First-principles data

Q: What does hybrid DFT (HSE06) give for Al on Zr's site next to F on O's site in HfZrO4 (space group Pc) (an ordered alloy, in its lowest form at each charge) (remark: not checked against measurements)?
A: The relaxation volume (charge 0) is -1.7 Å³, the slope of the formation energy with tensile biaxial strain in the (001) plane (charge 0) is 31 meV/% and the slope of the formation energy with tensile strain under uniaxial stress along [100] (charge 0) is -32 meV/%.

Q: What does DFT (r2SCAN) give for the Be_Al–Ca_Al center in 2H-AlN (in its lowest form at each charge) (remark: not checked against measurements)?
A: The relaxation volume (charge 0) is 6.1 Å³, the slope of the formation energy with tensile biaxial strain in the (001) plane (charge 0) is -98 meV/%, the slope of the formation energy with tensile strain under uniaxial stress along [100] (charge 0, minimum over orientations) is -109 meV/% and the slope of the formation energy with tensile strain under uniaxial stress along [100] (charge 0, maximum over orientations) is 61 meV/%.

Task: estimate the DD-r2SCAN result for N on O's site next to S on O's site in β-Ga2O3 (space group C2/m) (in its lowest form at each charge) (remark: not checked against measurements).
Answer: relaxation volume (charge -1, Fermi level at the valence band top) 14.2 Å³, relaxation volume (charge -1, Fermi level at the conduction band bottom) 7.0 Å³, slope of the formation energy with tensile biaxial strain in the (001) plane (charge -1, Fermi level at the valence band top) -186 meV/% and slope of the formation energy with tensile strain under uniaxial stress along [100] (charge -1, Fermi level at the valence band top) -31 meV/%

Q: What does DFT (PBEsol) give for the Mo_Au–V_Au center in Au (space group Fm-3m, No. 225) (in the lowest form on its migration path) (remark: this method missed its lab check)?
A: The relaxation volume is -7.9 Å³.

Q: What does DFT (r2SCAN) give for a N_i center in CW2 (space group P-31m, No. 162) (most stable site, N takes a site of C and pushes that atom out, N next to 6 W, host C displaced off the lattice sites) (remark: rough, from a coarse k-mesh)?
A: The relaxation volume is 4.0 Å³.

Q: What does DFT (r2SCAN) give for diffusion of interstitial iodine in NiSi (space group Pnma, No. 62) (at rest I takes a site of Si and pushes that atom out, at the highest saddle for diffusion along [010], I next to 5 Ni and 4 Si, host Ni/Si displaced off the lattice sites) (remark: rough, from a coarse k-mesh)?
A: The relaxation volume is 33.4 Å³.

Task: estimate the hybrid DFT (HSE06) result for interstitial In in BN (space group F-43m) (in the lowest form on its migration path) (remark: not checked against measurements).
Answer: relaxation volume (charge +1, Fermi level at the valence band top) 26.3 Å³ and relaxation volume (charge +1, Fermi level at the conduction band bottom) 26.9 Å³

Q: What does hybrid DFT (HSE06) give for the N_O–Si_Al center in rhombohedral AlLaO3 (space group R-3c, No. 167) (in its lowest form at each charge) (remark: rough, as the host's stress is far from linear; not checked against measurements)?
A: The relaxation volume (charge 0) is -2.9 Å³, the slope of the formation energy with tensile biaxial strain in the (001) plane (charge 0) is 70 meV/%, the slope of the formation energy with tensile strain under uniaxial stress along [100] (charge 0, minimum over orientations) is -5 meV/% and the slope of the formation energy with tensile strain under uniaxial stress along [100] (charge 0, maximum over orientations) is 53 meV/%.

Task: estimate the DD-r2SCAN result for F on O's site next to Mg on Hf's site in HfO2 (space group Pca21) (in its lowest form at each charge) (remark: not checked against measurements).
Answer: relaxation volume (charge -1, Fermi level at the valence band top) 0.8 Å³, relaxation volume (charge -1, Fermi level at the conduction band bottom) -1.1 Å³, slope of the formation energy with tensile biaxial strain in the (001) plane (charge -1, Fermi level at the valence band top) 18 meV/% and slope of the formation energy with tensile strain under uniaxial stress along [100] (charge -1, Fermi level at the valence band top) 20 meV/%

Q: What does DD-r2SCAN give for a Pb_Al center in sapphire (Al2O3) (in its lowest form at each charge) (remark: not checked against measurements)?
A: The relaxation volume (charge -1, Fermi level at the valence band top) is 18.9 Å³, the relaxation volume (charge -1, Fermi level at the conduction band bottom) is 10.9 Å³, the slope of the formation energy with tensile biaxial strain in the (001) plane (charge -1, Fermi level at the valence band top) is -738 meV/% and the slope of the formation energy with tensile strain under uniaxial stress along [100] (charge -1, Fermi level at the valence band top) is -260 meV/%.

Task: estimate the DD-r2SCAN result for the Mg_Ga–Mg_Ga center in hexagonal GaN (in its lowest form at each charge) (remark: not checked against measurements).
Answer: relaxation volume (charge -1, Fermi level at the valence band top) 6.8 Å³, relaxation volume (charge -1, Fermi level at the conduction band bottom) 0.8 Å³, slope of the formation energy with tensile biaxial strain in the (001) plane (charge -1, Fermi level at the valence band top) -165 meV/%, slope of the formation energy with tensile strain under uniaxial stress along [100] (charge -1, Fermi level at the valence band top, minimum over orientations) -59 meV/% and slope of the formation energy with tensile strain under uniaxial stress along [100] (charge -1, Fermi level at the valence band top, maximum over orientations) -53 meV/%

Q: What does DFT (r2SCAN) give for one Br atom captured by the V monovacancy in Si2V (space group P6_222, No. 180) (Br next to 4 V and 8 Si, one Si atom moved from its own site to a site of V) (remark: rough, from a coarse k-mesh)?
A: The relaxation volume is 12.4 Å³.

Task: estimate the DFT (r2SCAN) result for C on Si's site next to C on Si's site in β-Si3N4 (space group P63/m) (in its lowest form at each charge) (remark: the pair may not be bound; not checked against measurements).
Answer: relaxation volume (charge 0) -9.9 Å³, slope of the formation energy with tensile biaxial strain in the (001) plane (charge 0) 184 meV/%, slope of the formation energy with tensile strain under uniaxial stress along [100] (charge 0, minimum over orientations) 9 meV/% and slope of the formation energy with tensile strain under uniaxial stress along [100] (charge 0, maximum over orientations) 123 meV/%

Task: estimate the hybrid DFT (HSE06) result for As on Si's site next to vanadium (V, which isn't a vacancy) on Si's site in 4H-SiC (space group P63mc) (in its lowest form at each charge) (remark: not checked against measurements).
Answer: relaxation volume (charge +1, Fermi level at the valence band top) 5.5 Å³, relaxation volume (charge +1, Fermi level at the conduction band bottom) 5.9 Å³, slope of the formation energy with tensile biaxial strain in the (001) plane (charge +1, Fermi level at the valence band top) -205 meV/%, slope of the formation energy with tensile strain under uniaxial stress along [100] (charge +1, Fermi level at the valence band top, minimum over orientations) -94 meV/% and slope of the formation energy with tensile strain under uniaxial stress along [100] (charge +1, Fermi level at the valence band top, maximum over orientations) -75 meV/%

Q: What does DFT (r2SCAN) give for interstitial Au in rutile SnO2 (space group P42/mnm) (in the lowest form on its migration path) (remark: not checked against measurements)?
A: The relaxation volume (charge +1, Fermi level at the valence band top) is 17.5 Å³ and the relaxation volume (charge +1, Fermi level at the conduction band bottom) is 26.1 Å³.

Q: What does DD-r2SCAN give for a Be_Al center in cubic AlAs (in its lowest form at each charge) (remark: not checked against measurements)?
A: The relaxation volume (charge -1, Fermi level at the valence band top) is -10.4 Å³, the relaxation volume (charge -1, Fermi level at the conduction band bottom) is -7.5 Å³, the slope of the formation energy with tensile biaxial strain in the (001) plane (charge -1, Fermi level at the valence band top) is 53 meV/% and the slope of the formation energy with tensile strain under uniaxial stress along [110] (charge -1, Fermi level at the valence band top) is 26 meV/%.

Q: What does DFT (r2SCAN) give for F migration by the interstitial mechanism in Mo2C (space group Pbcn) (at the highest saddle for diffusion in three dimensions, F next to 4 Mo and 3 C) (remark: rough, from a coarse k-mesh)?
A: The relaxation volume is 12.1 Å³.

Q: What does DFT (r2SCAN) give for the rearranged defect that replaces one Al with O in Al3Ni (space group Pnma)?
A: The relaxation volume (192-site supercell) is -5.2 Å³, the distance from the defect atom to the nearest Al atom is 1.83 Å and the Bader charge of the O defect atom is -1.88 e.

Task: estimate the DFT (r2SCAN) result for Si on P's site in zinc-blende GaP (space group F-43m) (in its lowest form at each charge) (remark: not checked against measurements).
Answer: relaxation volume (charge -1, Fermi level at the valence band top) 3.7 Å³, relaxation volume (charge -1, Fermi level at the conduction band bottom) 6.8 Å³, slope of the formation energy with tensile biaxial strain in the (001) plane (charge -1, Fermi level at the valence band top) -23 meV/% and slope of the formation energy with tensile strain under uniaxial stress along [110] (charge -1, Fermi level at the valence band top) -11 meV/%

Q: What does hybrid DFT (HSE06) give for the F_O–Sc_Mg center in periclase (MgO) (in its lowest form at each charge) (remark: the pair may not be bound; not checked against measurements)?
A: The relaxation volume (charge +2, Fermi level at the valence band top) is 8.4 Å³, the relaxation volume (charge +2, Fermi level at the conduction band bottom) is 29.1 Å³, the slope of the formation energy with tensile biaxial strain in the (001) plane (charge +2, Fermi level at the valence band top) is -119 meV/% and the slope of the formation energy with tensile strain under uniaxial stress along [110] (charge +2, Fermi level at the valence band top) is -57 meV/%.

Q: What does hybrid DFT (HSE06) give for the Bi_Ge–P_Ge center in diamond-cubic Ge (in its lowest form at each charge) (remark: the pair may not be bound)?
A: The relaxation volume (charge +2, Fermi level at the valence band top) is 15.1 Å³, the relaxation volume (charge +2, Fermi level at the conduction band bottom) is 31.3 Å³, the slope of the formation energy with tensile biaxial strain in the (001) plane (charge +2, Fermi level at the valence band top) is -89 meV/% and the slope of the formation energy with tensile strain under uniaxial stress along [110] (charge +2, Fermi level at the valence band top) is -43 meV/%.

Task: estimate the hybrid DFT (HSE06) result for the Au_Si–Bi_Si center in Si-I (in its lowest form at each charge) (remark: the spin is unsure).
Answer: relaxation volume (charge 0) 18.1 Å³, slope of the formation energy with tensile biaxial strain in the (001) plane (charge 0, minimum over orientations) -243 meV/%, slope of the formation energy with tensile biaxial strain in the (001) plane (charge 0, maximum over orientations) -87 meV/%, slope of the formation energy with tensile strain under uniaxial stress along [110] (charge 0, minimum over orientations) -145 meV/% and slope of the formation energy with tensile strain under uniaxial stress along [110] (charge 0, maximum over orientations) 4 meV/%

Q: What does DD-r2SCAN give for an Ir_Zn center in wurtzite OZn (space group P6_3mc, No. 186) (in its lowest form at each charge) (remark: not checked against measurements)?
A: The relaxation volume (charge +2, Fermi level at the valence band top) is 10.9 Å³, the relaxation volume (charge +2, Fermi level at the conduction band bottom) is 15.9 Å³, the slope of the formation energy with tensile biaxial strain in the (001) plane (charge +2, Fermi level at the valence band top) is -196 meV/%, the slope of the formation energy with tensile strain under uniaxial stress along [100] (charge +2, Fermi level at the valence band top, minimum over orientations) is -75 meV/% and the slope of the formation energy with tensile strain under uniaxial stress along [100] (charge +2, Fermi level at the valence band top, maximum over orientations) is -11 meV/%.

Q: What does DFT (r2SCAN) give for phosphorus trapped by the silicon vacancy in CoSi (space group P2_13, No. 198) (P next to 7 Co and 6 Si) (remark: rough, from a coarse k-mesh)?
A: The relaxation volume is -0.6 Å³.

Q: What does DFT (r2SCAN) give for zinc replacing boron in cubic BAs (space group F-43m) (lowest-energy configuration for each charge state) (remark: not checked against measurements)?
A: The relaxation volume (charge -1, Fermi level at the valence band top) is 14.2 Å³, the relaxation volume (charge -1, Fermi level at the conduction band bottom) is 15.3 Å³, the slope of the formation energy with tensile biaxial strain in the (001) plane (charge -1, Fermi level at the valence band top) is -192 meV/% and the slope of the formation energy with tensile strain under uniaxial stress along [110] (charge -1, Fermi level at the valence band top) is -94 meV/%.

Task: estimate the hybrid DFT (HSE06) result for the N_O–V_Sc center in cubic O3Sc2 (space group Ia-3, No. 206) (in its lowest form at each charge) (remark: an unsure charge correction; not checked against measurements).
Answer: relaxation volume (charge +4, Fermi level at the valence band top) 11.8 Å³ and relaxation volume (charge +4, Fermi level at the conduction band bottom) 17.1 Å³

Q: What does DD-r2SCAN give for the P_Si–H_i center in O4SiZr (space group I4_1/amd, No. 141) (in its lowest form at each charge) (remark: not checked against measurements)?
A: The relaxation volume (charge -2, Fermi level at the valence band top) is 7.8 Å³, the relaxation volume (charge -2, Fermi level at the conduction band bottom) is -0.8 Å³, the slope of the formation energy with tensile biaxial strain in the (001) plane (charge -2, Fermi level at the valence band top) is -17 meV/%, the slope of the formation energy with tensile strain under uniaxial stress along [100] (charge -2, Fermi level at the valence band top, minimum over orientations) is -22 meV/% and the slope of the formation energy with tensile strain under uniaxial stress along [100] (charge -2, Fermi level at the valence band top, maximum over orientations) is 5 meV/%.

Task: estimate the DFT (r2SCAN) result for Re on Ta's site in rock-salt TaC (space group Fm-3m) (remark: not checked against measurements).
Answer: relaxation volume -1.9 Å³, slope of the formation energy with tensile biaxial strain in the (001) plane 66 meV/% and slope of the formation energy with tensile strain under uniaxial stress along [100] 28 meV/%

Task: estimate the DFT (r2SCAN) result for the Al_Si–Si_Hf center in HfO4Si (space group I4_1/amd, No. 141) (in its lowest form at each charge) (remark: not checked against measurements).
Answer: relaxation volume (charge -2, Fermi level at the valence band top) 8.5 Å³ and relaxation volume (charge -2, Fermi level at the conduction band bottom) 0.6 Å³

Q: What does DFT (r2SCAN) give for P trapped at a vacancy of Mo in MoN (space group Pnma) (P next to 3 N) (remark: rough, from a coarse k-mesh)?
A: The relaxation volume is 2.2 Å³.

Q: What does RPBE give for C migration by the interstitial mechanism in Co (space group P63/mmc) (ferromagnetic, at the highest saddle for diffusion in three dimensions, C next to 4 Co) (remark: rough, from a coarse k-mesh)?
A: The relaxation volume is 8.8 Å³.

Q: What does DD-r2SCAN give for a Ti_Y center in bixbyite O3Y2 (in its lowest form at each charge) (remark: not checked against measurements)?
A: The relaxation volume (charge +1, Fermi level at the valence band top) is -15.5 Å³, the relaxation volume (charge +1, Fermi level at the conduction band bottom) is -10.8 Å³, the slope of the formation energy with tensile biaxial strain in the (001) plane (charge +1, Fermi level at the valence band top) is 151 meV/%, the slope of the formation energy with tensile strain under uniaxial stress along [110] (charge +1, Fermi level at the valence band top, minimum over orientations) is 46 meV/% and the slope of the formation energy with tensile strain under uniaxial stress along [110] (charge +1, Fermi level at the valence band top, maximum over orientations) is 76 meV/%.